First-principles data

When rhombohedral BaGa4Ir2Pd (R-3m) is calculated with r2SCAN meta-GGA, the mean Bader charge (Ba) is 1.20 e, the mean Bader charge (Ir) is -1.24 e, the mean Bader charge (Pd) is -0.37 e and the mean Bader charge (Ga) is 0.41 e.

When La2CuRhO6 (P-1) is calculated with r2SCAN+U, the mean Bader charge (La) is 2.17 e, the mean Bader charge (Cu) is 1.22 e, the mean Bader charge (Rh) is 1.55 e and the mean Bader charge (O) is -1.18 e.

When monoclinic ErLi3Pm2S6 (C2/m) is calculated with r2SCAN meta-GGA, the mean Bader charge (Li) is 0.91 e, the mean Bader charge (Pm) is 1.94 e, the mean Bader charge (Er) is 1.96 e and the mean Bader charge (S) is -1.43 e.

We ran r2SCAN meta-GGA on monoclinic AgF6Pt (C2/c) and found that its mean Bader charge (Ag) is 1.28 e, its mean Bader charge (Pt) is 2.10 e and its mean Bader charge (F) is -0.56 e.

When monoclinic C8H6AgN3 (P2_1/c) is calculated with r2SCAN+rVV10, the mean Bader charge (Ag) is 0.58 e, the mean Bader charge (C) is 0.36 e, the mean Bader charge (N) is -1.29 e and the mean Bader charge (H) is 0.06 e.

We ran r2SCAN meta-GGA on monoclinic lanthanum dicarbide (C2/c) and found that its mean Bader charge (La) is 1.83 e and its mean Bader charge (C) is -0.92 e.

When NiSe (R3m) is calculated with r2SCAN meta-GGA, the mean Bader charge (Ni) is 0.44 e and the mean Bader charge (Se) is -0.44 e.

When cubic Er4Sb3 (I-43d) is calculated with r2SCAN+rVV10, the mean Bader charge (Er) is 1.40 e and the mean Bader charge (Sb) is -1.87 e.

When monoclinic Ag3As2Sr (C2/m) is calculated with r2SCAN meta-GGA, the mean Bader charge (Sr) is 1.45 e, the mean Bader charge (Ag) is 0.03 e and the mean Bader charge (As) is -0.76 e.

We ran r2SCAN+rVV10 on arsenolite (arsenic trioxide) (Fd-3m) and found that its mean Bader charge (As) is 1.86 e and its mean Bader charge (O) is -1.24 e.

When C14H6N4O7 (P21) is calculated with r2SCAN+rVV10, the mean Bader charge (C) is 0.28 e, the mean Bader charge (H) is 0.11 e, the mean Bader charge (O) is -0.63 e and the mean Bader charge (N) is -0.03 e.

We ran r2SCAN+U on perovskite CoF3Tl and found that its mean Bader charge (Tl) is 0.89 e, its mean Bader charge (Co) is 1.55 e and its mean Bader charge (F) is -0.81 e.